Computed values

V5ZnC2 in Immm | DFT (PBEsol) | formation energy -0.4 eV per atom
La2Y2O4I3Br in I4mm, on the lattice of La2Bi2O4I3Br | GW (G₀W₀@HSE06) | calculated band-gap energy 5.6 eV
Ti3TaMg2C2 in P3m1 | PET-MAD-S 1.6 (machine-learned potential) | formation energy -0.6 eV per atom
PbCoF4 in C2/m | DFT (PBEsol) | Voigt–Reuss–Hill shear modulus 19.60 GPa | VRH Young's modulus 51.22 GPa | largest on-site spin moment 2.656 μB | Poisson's ratio (Voigt–Reuss–Hill average) 0.307 | isotropic aggregate VP 3.332 km/s | transverse sound velocity vt of the polycrystalline aggregate 1.760 km/s
CsLuO2 in R-3m | r2SCAN meta-GGA | electron effective mass 0.43 m_0
C34H22S4 in C2/m | rVV10 (remark: doubtful: the cell may not be fully relaxed) | electron effective mass 1.78 m_0
ZnInPS in R3m | r2SCAN meta-GGA | lowest zone-center optical phonon frequency (negative if imaginary) 60.42 cm⁻¹
In2GeF4 in I4/mmm | rev-vdW-DF2 | formation energy -1.9 eV per atom
NbRhCu2Ni2 in Imm2 | r2SCAN meta-GGA | formation energy -0.2 eV per atom
AuSi4Sb2 in C2/m | r2SCAN meta-GGA | D_calc 6.035 g/cc | mean nearest-neighbor separation 2.503 Å | unit cell dimension a 13.84 Å | lattice parameter b 3.797 Å | c-axis lattice parameter 6.327 Å | conventional-cell β 113.8 degrees
La3TiAl2O9 in P-3m1 | HSE06 hybrid DFT | largest on-site spin moment 0.818 μB
C14H18Au2Cl4N2 in C2/m | rVV10 | formation energy -0.2 eV per atom
ZrSiS4 in I4_1/amd | r2SCAN meta-GGA | second-order elastic constant C33 228.5 GPa | second-order elastic constant C44 50.56 GPa | Poisson's ratio (Voigt–Reuss–Hill average) 0.286 | isotropic aggregate VP 6.725 km/s | transverse sound velocity vt of the polycrystalline aggregate 3.684 km/s | Debye temperature (elastic) 441.6 K
Ge2SSeTe2 in P2, on the lattice of Sn2SSeTe2 | HSE06 hybrid DFT | calculated band-gap energy 1.1 eV
ordered GeSe0.5Te0.5 in Pmn2_1, -1.2% biaxial strain in the (010) plane | rev-vdW-DF2 (remark: doubtful: the gap is so narrow that the bands may be crossed or inverted) | calculated band-gap energy 0.0 eV
TlSe-type In0.5Ga0.5Te in I4/mcm, -3% biaxial strain in the (100) plane | MACE-MPA-0 (machine-learned potential) | volume per atom 31 Å^3/atom